DFT results

We ran LDA on the (001) surface of alpha-MoSi2 (I4/mmm) (15.7 Å film) and found that its work function is 4.63 eV. Measurements on MoSi2 (I4/mmm) find a work function of 4.73 eV.
When trigonal VSc2N3(10-10) surface (P-3m1) (10.5 Å film) is calculated with PBE, the work function is 2.82 eV.
We ran r²SCAN on monoclinic CoIrGeSi(100) surface (P21) (9.3 Å film) and found that its work function is 4.64 eV.
When a sheet of GaSbSe2Te (R3m) (3 layers) is calculated with PBE+D3(BJ) (remark: doubtful), the work function is 5.24 eV.
When orthorhombic ordered Ta0.5Nb0.5WO4(010) surface (Cmmm) (3.5 Å film) is calculated with PBE, the work function is 4.72 eV.
When hexagonal Ti2Zr(11-20) surface (P-6m2) (7.0 Å film) is calculated with PBEsol, the work function is 4.32 eV.
When tetragonal ZrSiSe(100) surface (P4/nmm) (9.0 Å film) is calculated with HSE06, the work function is 4.59 eV.
When a freestanding sheet of alpha-TiCl3 (1 layer) is calculated with PBE+D3(BJ), the work function is 5.21 eV.
We ran r²SCAN on rhombohedral WVCN(11-20) surface (R3m) (6.1 Å film) and found that its work function is 4.32 eV.
When hexagonal ordered Ta0.5Nb0.5C(11-20) surface (P-6m2) (7.4 Å film) is calculated with PBEsol, the work function is 4.19 eV.
We ran LDA on the neutral point defect Vac(Ga) (next to 1 Ga and 3 Se) in a sheet of ordered GaSe0.5S0.5 (36-atom cell) (remark: doubtful) and found that its work function is 5.67 eV.
We ran PBEsol on the (100) surface of O'3-NaNiO2 (C2/m) (10.1 Å film) and found that its work function is 5.18 eV.
When monoclinic Bi2Sn6AuPd(001) surface (P2) (11.7 Å film) is calculated with PBEsol, the work function is 4.03 eV.
We ran AM05 on the (100) surface of InBi (P4/nmm) (12.4 Å film) and found that its work function is 3.93 eV.
We ran PBEsol on ThCr2Si2-type Ru2BaAs2(101) surface (7.9 Å film) and found that its work function is 3.90 eV.
When a freestanding sheet of rhombohedral MoAsI (R3m) (5 layers) is calculated with LDA (remark: doubtful), the work function is 5.58 eV.
We ran r²SCAN on the (010) surface of TiMoGe2 (P-6m2) (6.1 Å film) and found that its work function is 3.83 eV.
We ran r²SCAN on the (001) surface of tetragonal LaC2 (I4/mmm) (9.8 Å film) and found that its work function is 3.99 eV.
When orthorhombic ordered NiGe0.5Si0.5(110) surface (Pmm2) (4.6 Å film) is calculated with PBEsol, the work function is 4.73 eV.
When cubic MoOS(110) surface (F-43m) (9.8 Å film) is calculated with RPBE, the work function is 4.45 eV.
We ran r²SCAN on monoclinic Ni6Co(100) surface (C2/m) (9.9 Å film) and found that its work function is 4.62 eV.
We ran PBEsol on a (001) film of AgCu (about 9 Å thick, with Ir for the outermost Ag) and found that its work function is 5.48 eV.
When the (100) surface of tetragonal Fe2As (P4/nmm) (3.7 Å film) is calculated with r²SCAN, the work function is 4.73 eV.
When the (100) surface of V3B4 (Immm) (5.9 Å film) is calculated with r²SCAN, the work function is 4.62 eV.
We ran PBEsol on tetragonal Os2LaSi2(100) surface (I4/mmm) (4.2 Å film) and found that its work function is 4.17 eV.
We ran SCAN on a (110)-oriented film of Ag2LiGe (about 9 Å thick) and found that its work function is 4.31 eV.
We ran PBEsol on cubic Cu3Pt(111) surface (Pm-3m) (10.8 Å film) and found that its work function is 5.14 eV.
We ran PBE on the (100) surface of MnP-type NiSi (Pnma) (5.1 Å film) and found that its work function is 4.91 eV. Experimentally, NiSi (Pnma) has a work function of 4.84 eV.
When orthorhombic ordered W0.25Mo0.75C(100) surface (Imm2) (5.8 Å film) is calculated with PBEsol, the work function is 4.42 eV.
When tetragonal rutile VO2(100) surface (6.8 Å film) is calculated with PBEsol, the work function is 5.71 eV. Experimentally, VO2 (P21/c) has a work function of 4.81 eV.
When the (100) surface of TaWGe2Si2 (C2/m) (16.4 Å film) is calculated with PBEsol, the work function is 4.31 eV.
When orthorhombic MoWNb(001) surface (Cmcm) (11.4 Å film) is calculated with PBE, the work function is 4.53 eV.